DFT results

compound & space group & theory & formation energy [eV per atom] \\
\hline
Ti$_{4}$C$_{3}$Bi & R-3m, no. 166 & r2SCAN & -0.8 \\